Simulation summary

Na2CaAsF (P4/mmm) | r²SCAN | volume: 19.0 Å³/atom
Sc6SiTe3S2 (C2/m) | r²SCAN | volume: 21.9 Å³/atom
C24H32CuN8O4S2 (P-1) | r2SCAN+rVV10 | volume: 9.3 Å³/atom
RuCu5Zn6 (Immm) | r²SCAN | volume: 12.7 Å³/atom
Cs4Mg3H10 (Cmce) | r²SCAN | volume: 18.5 Å³/atom
Y2Cu2O2TeSe (P4mm) | r²SCAN | volume: 17.5 Å³/atom
Rb2CeUO6 (Fm-3m) | r²SCAN | volume: 16.5 Å³/atom
Tl2HgPdCl6 (C2/m) | r2SCAN+rVV10 | volume: 27.5 Å³/atom